Simulation summary

Si vacancy with added 3 H near the interface of HfO2/SiO2 on Si(001), 3.0 Å deep in Si, interface 1, top SiO₂/Si(001) interface by HISS (remark: one site in one model; shallow levels aren't counted) -> ground-state charge state in the p-type limit (E_F at the Si VBM) 1 e, q(E_F = E_C), Si -1 e
a Si dangling bond (backed by two O and one Si) with added S near the interface of SiO2 on Si(110), 1.4 Å into the amorphous SiO2 from interface 1 by HSE (remark: one site in one model; shallow levels aren't counted; a lower structure may be missing; the passivant also bonds to other atoms) -> ground-state charge state in the p-type limit (E_F at the Si VBM) 1 e, q(E_F = E_C), Si -1 e
substitutional As at the Si dangling-bond position (2 Si + 1 O back bonds) near HfO₂/Si(001), 0.5 Å deep in Si, interface 1, top HfO₂/Si(001) interface by TASK (remark: one site in one model; shallow levels aren't counted) -> ground-state charge state in the p-type limit (E_F at the Si VBM) 0.00 e, q(E_F = E_C), Si -2 e